Calculated properties

Task: estimate the r²SCAN+rVV10 result for a Ge dangling bond (backed by two Si and one Ge) near the interface of SiO2 on relaxed Si0.25Ge0.75(001) (0.9 Å into the Si0.25Ge0.75 from interface 1, total charge 0, reaction: Ge• + H2O → Ge-OH + H) (remark: one path at one site in one model; the released atom ends up bonded, not free; not checked against measurements).
Answer: relative energy of the initial state (zero: separated neutral dangling bond and H$_{2}$O gas molecule) -0.39 eV and relative energy of the transition state (zero: separated neutral dangling bond and H$_{2}$O gas molecule) 0.59 eV

Task: estimate the r²SCAN on r²SCAN+rVV10 geometries result for a Si atom (in C8H21N2Si; bonded to H and 2 N, and to O of the surface) of reacted SiH2(NEt2)2 (split into C8H21N2Si (on O) and H (on Mo)) on half-monolayer (2×1) phase of O in triply coordinated sites on Mo(110) (at a coverage of 0.55/nm²) (remark: other products may be lower).
Answer: Bader effective charge of silicon in the ground state 3.00 e, net Bader charge of the core-ionized silicon atom, core-hole charge included 2.80 e and adsorbate Bader electron gain in the core-hole state (overstates charge transfer) 0.41

Task: estimate the PBEsol on HSE06 geometries result for the indium–copper complex (In$_\text{Hf}$–Cu$_\text{i}$) in monoclinic HfO$_{2}$ (charge +1, spin 1/2, about C1 symmetry, nucleus: In with 7 O at 2.11 to 2.38 Å and 1 Cu at 2.51 Å, part of the defect, 2.51 Å from the atom with the most spin).
Answer: indium-115 quadrupole coupling constant eQV_zz/h -114 MHz and Voronoi atomic spin population ρ -0.002 electrons

Task: estimate the r²SCAN+rVV10//rev-vdW-DF2 result for the cleavage of cyclo[CH(SiI$_{2}$)CHCHCHCH]* to cyclo[CH(SiI)CHCHCHCH]* + I* on C49-TiSi$_{2}$(021), Si termination, with axis lengths a < c < b (remark: the same calculation in rev-vdW-DF2 missed its lab check).
Answer: forward activation barrier from the adsorbed reactant 0.06 eV

Task: estimate the r2SCAN result for La:HfO$_{2}$ (polar Pca2_1, 12.5% cation substitution, adjacent cation planes ⊥ a filled in sequence, compensating vacancies on 3.12% of O sites) (homogeneous switching via polar/spacer layer exchange, stress-free Hf$_{28}$La$_{4}$O$_{62}$ cell) (remark: the same calculation in r2SCAN+rVV10 missed its lab check; real films switch at far lower fields).
Answer: intrinsic coercive field from the maximum slope of the switching path, forward 10.1 MV/cm and intrinsic E$_{c}$ from the steepest slope of the path (backward) 7.1 MV/cm

Q: What does DD-PBE0 on HSE06 geometries give for the nitrogen–yttrium complex (NO–YZr) in ordered Hf$_{0.5}$Zr$_{0.5}$O$_{2}$ (Pc) (polar orthorhombic phase, Hf and Zr in alternate (001) planes, charge +3, spin 1/2, on the O site with 1 Hf and 2 Zr at a mean 2.11 Å, about C1 symmetry, nucleus: Hf with 6 O at 1.98 to 2.24 Å and 1 N at 2.25 Å, 2.25 Å from the atom with the most spin) (remark: the isotropic part lacks core polarization)?
A: The ¹⁷⁷Hf isotropic hyperfine parameter a$_{iso}$ is -12.8 MHz and the ¹⁷⁷Hf anisotropic hyperfine parameter b (A∥ = a + 2b) is 4.96 MHz.

Q: What does LAK on r²SCAN geometries give for Ce-substituted cubic SrTiO$_{3}$ (Pm-3m) ([Ce] = 1.0×10²¹ cm⁻³, 6.25% of Sr sites) (periodic neutral impurities, r2SCAN lattice of the undoped host, spin-orbit coupling neglected) (remark: the same calculation in HSE06 missed its lab check; forms that distort the whole host were lower)?
A: The theoretical bandgap shift upon doping, measured between the host-like band edges is 0.119 eV.

Task: estimate the r²SCAN+rVV10 result for the reaction N-H* + Ta(OEt)5 → N-Ta(OEt)4* + EtOH (first ligand exchange) on β-Si$_{3}$N$_{4}$(0001) terminated with 6.0 NH$_{2}$ and 6.0 NH groups per nm² (cell area 1.50 nm²).
Answer: E$_{HOMO}$ (slab, vs. vacuum, after reaction, any gas product removed) -4.36 eV, vacuum-referenced LUMO level of the slab after the step and desorption of any gaseous product -0.80 eV and net change over the step in the simulation cell's out-of-plane dipole (positive outwards, initial surface to final surface, any gas-phase product removed) -0.10 e Å

Q: What does DD-PBE0 on HSE06 geometries give for platinum replacing silicon (PtSi) in 4H-SiC (4H polytype, charge +1, spin 1/2, on the hexagonal site of Si, about Cs symmetry, nucleus: Pt with 4 C at 2.01 to 2.07 Å, part of the defect and with the most spin)?
A: The Voronoi atomic spin population ρ is 0.296 electrons.

Q: What does PBEsol ΔSCF on HSE06 geometries give for a Si atom (bonded to 2 O at 1.64 to 1.66 Å, 1 N at 1.80 Å and 1 Si at 2.58 Å; 1.5 Å from the defect's centre; 2.6 Å into the amorphous SiO2 from the interface at the Si face (0001) of 4H-SiC) at an O vacancy (charge 0; 3.9 Å into the amorphous SiO2 from the interface at the Si face (0001) of 4H-SiC) in a stack of nitrided SiO2 on the polar faces of 4H-SiC (remark: atoms' shifts narrowly missed their lab check; one small model of the interface; the frozen core made Si's shifts 12% too large in test molecules)?
A: The ΔBE (Si 2p, same atom, with defect minus without) is -0.64 eV, the initial-state component of the Si 2p CLS vs. the same atom in the defect-free cell is -0.07 eV and the final-state contribution to the Si 2p core-level shift relative to the same atom without the defect is -0.57 eV.

Task: estimate the r2SCAN result for the hafnium–nitrogen complex (HfAl–NO) in rhombohedral perovskite LaAlO$_{3}$ (net charge +2 e) (remark: such values missed their lab check, which had only other elements).
Answer: initial-state La 3d BE shift vs. pristine bulk (one atom at 2.8 Å from the defect center, lower-valued of 2 distinct environments there) -0.30 eV, initial-state chemical shift of the lanthanum 3d binding energy, referenced to the perfect lattice, for the atom with the higher value of 2 distinct kinds lying 2.8 Å from the centre of the defect 0.00 eV, initial-state ΔBE(Al 2p) vs. defect-free crystal (single atom at r = 2.8 Å from defect center) 0.07 eV and initial-state ΔBE(La 3d) vs. defect-free crystal (single atom at r = 3.1 Å from defect center) 0.26 eV

Task: estimate the rev-vdW-DF2 result for the band of the symmetric C-H stretch of CH3 bonded to Al (4 modes per cell) at the reacting site after the step O-SiMe3* + Al2Me6 → O-Al2Me5* + SiMe4 (earlier: SiMe3(NMe2) binds at O-H and loses NMe2 as HNMe2) on α-cristobalite SiO$_{2}$(101) surface with 4.9 single silanol groups per nm² (1.6 nm² surface cell) (remark: not checked against measurements; the product may have lower forms).
Answer: integrated IR absorption intensity per cell, polarised along the surface normal 3.9 km/mol

Task: estimate the HSE06//r²SCAN+rVV10 result for the reaction HBr(g) → HBr(surface, split or whole) on initially bare Si(111)-(2×2) adatom–rest-atom surface after adsorption of 3.9 HBr per nm² (1.53 nm² supercell) (remark: r2SCAN+rVV10 missed its lab check on metals; a rebuilt layer, which a real surface needn't reach).
Answer: mean ΔE$_{rxn}$ from zero up to this coverage -2.64 eV and mean differential reaction energy over the coverage step from 2.0 per nm² to this coverage -2.32 eV

Q: What does r²SCAN+rVV10 give for WCl5 adsorbed on hydroxylated bixbyite In2O3(111), with 3.4 bridging OH per nm² (coverage 0.56 per nm², intact) (remark: the gap nearly closes, so it's sensitive to the cell and method; a bond of the surface opens)?
A: The adsorbate net charge from Bader analysis is -0.46 e, the change in vacuum level on adsorption is 1.46 eV and the size of the Hirshfeld-partitioned spin moment on the adsorbed species is 1.02 μB.

Task: estimate the r2SCAN result for N on S's site next to Ta on W's site in 2H-WS2 (P63/mmc) (2H polytype, at the measured lattice, charge -1, Cs symmetry, local vibrational mode: the highest of 4).
Answer: change in harmonic vibrational frequency on ¹⁵N labelling of the ¹⁴N atom of the defect -19.2 cm-1

Q: What does r²SCAN ΔSCF on r²SCAN+rVV10 geometries give for an O atom (bonded to C and Hf, and to Ru of the surface; one of 3 alike) of intact adsorbed Hf(OEt)4 on bare Ru(0001) surface (at a coverage of 0.63/nm²) (remark: not checked against measurements)?
A: The core-level O 1s binding-energy shift (relative to O bonded to C and Hf in gaseous Hf(OEt)4, a mean over 4 such atoms, after adding the adsorbate-free surface's work function) is -0.60 eV, the initial-state part of the O 1s shift (relative to O bonded to C and Hf in gaseous Hf(OEt)4, a mean over 4 such atoms, after adding the adsorbate-free surface's work function) is 1.90 eV and the final-state (screening) part of the O 1s shift (relative to O bonded to C and Hf in gaseous Hf(OEt)4, a mean over 4 such atoms, after adding the adsorbate-free surface's work function) is -2.50 eV.

Task: estimate the r²SCAN+rVV10 result for the reaction Ge-O + HBr → Ge-Br + H-O of one molecule with one Ge-O bond in a-GeO$_{2}$ (transition state for one 1.75 Å Ge–O bond chosen for a low TS energy, attacked Ge bonded to 4 O, leaving O bonded to 2 Ge with a bond angle of 127°) (remark: a learned potential made the glass; the highest of 2 saddles).
Answer: imaginary frequency ω$_{i}$ of the unstable mode in an otherwise rigid glass 67 cm-1, Ge–O distance for the scissile bond (attacked to departing atom) 1.83 angstrom, Ge(attacked)–Br(molecule) distance 3.00 angstrom, distance of the transferred hydrogen atom from the molecule's bromine atom 1.75 angstrom and O(leaving)–H(transferred) distance 1.15 angstrom

Q: What does r2SCAN give for As on N's site at the perfect screw dislocation in BN (F-43m) (Burgers vector 1/2⟨110⟩, line along ⟨110⟩, lowest core structure found, one defect per 10.2 Å of line) (remark: this method missed its lab check in Si)?
A: The defect–dislocation interaction energy at defect charge q = 0, with attraction counted as positive is 1.16 eV and the defect–dislocation interaction energy at defect charge q = +1, with attraction counted as positive is 2.27 eV.

Task: estimate the r2SCAN result for an extra Mo atom in amorphous SrTiO3 (charge +5, mean over cells' lowest sites) (remark: a learned potential made the glass).
Answer: atoms-in-molecules (AIM) charge on Mo 2.56 e and M$_{tot}$ 1 μB

Q: What does r²SCAN on HSE06 geometries give for Be on C's site next to S on C's site in C (Fd-3m) (charge -1, spin 1/2, about Cs symmetry, nucleus: C with 3 C at 1.51 Å and 1 Be at 1.61 Å, 2.54 Å from the atom with the most spin) (remark: in a test radical the isotropic part was over 25% off the all-electron value)?
A: The A$_{iso}$(¹³C) is 24.7 MHz and the dipolar ¹³C hyperfine coupling constant T (A∥ = a$_{iso}$ + 2T) is 1.67 MHz.

Q: What does PBEsol on HSE06 geometries give for the silicon–silicon complex (SiAs–SiAs) in gallium arsenide (GaAs) (charge -1, spin 1/2, about C2v symmetry, nucleus: As with 4 Ga at 2.44 to 2.48 Å, 4.01 Å from the atom with the most spin, mean of 4 alike) (remark: probably depends on the cell's size)?
A: The C$_{Q}$(⁷⁵As) is -12.6 MHz and the Voronoi atomic spin population ρ is 0.015 electrons.

Q: What does DD-PBE0 on HSE06 geometries give for the fluorine–niobium complex (FO–NbZr) in baddeleyite (ZrO$_{2}$) (charge 0, spin 1, on the O site with 3 Zr at a mean 2.09 Å, about C1 symmetry, nucleus: O with 3 Zr at 2.14 to 2.24 Å and 1 Nb at 2.18 Å, 2.18 Å from the atom with the most spin)?
A: The isotropic part of the ¹⁷O hyperfine tensor is 2.23 MHz, the axial component of the ¹⁷O hyperfine tensor, (A∥ − A$_{iso}$)/2 is 1.51 MHz, the e²qQ/h for ¹⁷O is -1.42 MHz and the Voronoi atomic spin population ρ is 0.058 electrons.

Task: estimate the G0W0@ωB97X-D3(BJ)//ωB97X-D3(BJ) result for gaseous MoCl3(NEtMe) (name: trichloro(ethylmethylamido)molybdenum) (remark: not checked against measurements).
Answer: ionisation energy of occupied level 13, counted from the highest, degenerate levels grouped 13.2 eV, ionisation energy of occupied level 14, counted from the highest, degenerate levels grouped 13.7 eV, ionisation energy of occupied level 15, counted from the highest, degenerate levels grouped 13.8 eV, ionisation energy of occupied level 16, counted from the highest, degenerate levels grouped 14.8 eV, ionisation energy of occupied level 17, counted from the highest, degenerate levels grouped 15.5 eV and ionisation energy of occupied level 18, counted from the highest, degenerate levels grouped 16.3 eV

Task: estimate the G0W0@ωB97X-D3(BJ)//ωB97X-D3(BJ) result for gaseous Ta(NEt2) (name: (diethylamido)tantalum) (remark: not checked against measurements).
Answer: ionisation energy of occupied level 1, counted from the highest, degenerate levels grouped 6.3 eV, ionisation energy of occupied level 2, counted from the highest, degenerate levels grouped 6.4 eV, ionisation energy of occupied level 3, counted from the highest, degenerate levels grouped 6.7 eV, ionisation energy of occupied level 4, counted from the highest, degenerate levels grouped 7.2 eV, ionisation energy of occupied level 5, counted from the highest, degenerate levels grouped 9.0 eV and ionisation energy of occupied level 6, counted from the highest, degenerate levels grouped 11.4 eV

Q: What does r²SCAN with half a core hole give for an O atom (neighbours Ga at 1.92 Å (which has 5 O), Zn at 1.93 Å (4 O), Zn at 1.94 Å (4 O)) in amorphous Ga-Zn-O with Ga:Zn = 1:2 (undefected host, quenched structure no. 2, broadening width 1 eV, energies corrected to reproduce the experimental peak in ZnO) (remark: not checked against measurements; a learned potential made the glass)?
A: The cross section at the 1st of 3 maxima in the O K-edge NEXAFS spectrum is 1.17 Mb, the σ$_{peak}$ (O K-edge, 2nd of 3 peaks) is 0.88 Mb and the O K-edge XAS peak height (absolute cross section, 3rd of 3 peaks) is 0.57 Mb.

Q: What does r2SCAN give for a Ga atom (bonded to 4 O; 2.90 Å from the defect) at an O vacancy with one H 2.7 Å away (charge -1; as H on metal; the missing O was bonded to 1 In, 1 Ga and 1 Zn; the metals nearest to the vacant site are In at 1.3 Å, Ga at 1.6 Å, Zn at 2.7 Å, In at 3.1 Å and Ga at 3.4 Å) in amorphous InGaZnO4 (cooled at 270 K/ps) (remark: such values missed their lab check; a learned potential made the glass; metals trap two of the electrons, and in HSE06 such forms are almost never as stable as charge +1; the sign means little, as η is near 1)?
A: The ⁷¹Ga C_Q is -19.7 MHz and the η$_{Q}$ is 0.94.

Q: What does B3LYP-D4/C-PCM give for the second transition state in the aqueous cleavage of the Si-N bond of SiF3-NHSi(OH)3 (a cluster model of silicon nitride) by H3PO4 (3 further explicit waters, etchant at 1 mol/L, associative path; at this point: H transfer)?
A: The r(Si–N_leaving) is 1.796 angstrom and the magnitude of the unstable-mode frequency is 970 cm-1.

Task: estimate the r2SCAN result for the nitrogen–vacancy complex (NO–VO) in zinc oxide (ZnO) (charge +1, Cs symmetry, local vibrational mode: the highest of 3 found about its light atoms) (remark: its lab check passed, but had no case like this).
Answer: change in harmonic vibrational frequency on ¹⁵N labelling of the ¹⁴N atom of the defect -20.8 cm-1

Task: estimate the binary-encounter-Bethe (BEB) theory on G0W0 levels//ωB97X-D3(BJ) result for gaseous TiCpBr2 (name: dibromo(cyclopentadienyl)titanium) (remark: not checked against measurements).
Answer: total ionization cross section at an incident electron energy of 70 eV 23.9 Å², total ionization cross section at an incident electron energy of 100 eV 22.8 Å², total ionization cross section at an incident electron energy of 200 eV 17.7 Å², total ionization cross section at an incident electron energy of 500 eV 10.2 Å² and total ionization cross section at an incident electron energy of 1000 eV 6.14 Å²

Q: What does r2SCAN give for an O atom (bonded to 1 In and 3 Zn; 3.03 Å from the defect) at interstitial H (charge -1; as a hydroxyl; nearest metals Zn at 2.3 Å, Zn at 2.6 Å, In at 2.7 Å, In at 2.9 Å and In at 2.9 Å) in amorphous InGaZnO_x (In/Ga/Zn molar ratio 5/1/6) (remark: not checked against measurements; a learned potential made the glass; it may ionize in a larger cell; metals trap two of the electrons, and in HSE06 such forms are almost never as stable as charge +1; includes a lasting rearrangement of the glass; without the cell's charged background, about 0.2 eV higher per unit of positive charge; with the core hole its sign may differ)?
A: The initial-state O 1s binding energy relative to the average for oxygen in the defect-free film is 0.28 eV and the O 1s binding energy shift in the initial-state approximation, relative to the same atom without the defect is 0.06 eV.

Q: What does ωB97X-D3(BJ) give for the reactant complex of the gas-phase ligand exchange Ni(acac)2 + SiH3N(CH3)2 → Ni(N(CH3)2)(acac) + SiH3OC(CH3)(CHC(CH3)(O)) (triplet; acac: acetylacetonate)?
A: The Si–O distance (bond formed in the reaction) is 2.95 angstrom and the Mayer bond index of the Si-O bond that the reaction creates is 0.04.

Task: estimate the optB88-vdW on rev-vdW-DF2 geometries result for an ordered monolayer of the carboxylic acid C7H5F9O2 (R-COOH → RCOO* + H*, R = 1H,1H,2H,2H-perfluorohexyl, H* on a surface anion) on unfunctionalized GaN(10$\bar{1}$0) (grafting density 2.43 molecules/nm², 2 per simulation cell) (remark: this kind of calculation missed its lab check; such changes were mostly too negative).
Answer: work function shift relative to the uncoated surface, from the vacuum potential step in the absence of band bending -0.09 eV